Computed values

[DFT-PBE] Ag₄WO₄ (silver tungsten oxide) (space group No. 139), (001) surface plane, t_film = 4.8 Å: calculated energy gap = 1.43 eV